formula & space group & theory & remark & top optical phonon [cm-1] \\
\hline
Cd3Hg2S3Te2 & I-4m2 & PBEsol & without LO-TO splitting & 259 \\
tetragonal K3SiBr7 & P4/mbm & SevenNet-l3i5 (machine-learned potential) & without LO-TO splitting & 343 \\
trigonal SrTlO6I & P312 & MACE-MPA-0 (machine-learned potential) & without LO-TO splitting & 627 \\
tetragonal BaSr2GaO4F & I4/mcm & SevenNet-l3i5+D3(BJ) (machine-learned potential) & without LO-TO splitting & 634 \\